At the optB86b-vdW level, Ba3Cu2S2F4 in #139 shows a magnetization M of 0.00 μ_B/atom.
At the DFT-PBEsol level, Ti2GaN MAX phase shows a square-wire resistivity ρ (w = 8 nm, T = 300 K) of 32.3 micro-ohm cm.
According to DFT-r2SCAN, CaRu2Al2B in #123 has a magnetization M of 0.00 μ_B/atom.
According to r²SCAN+rVV10, Ca5MgP4 in #6 has a volume of 25.4 Å³ per atom.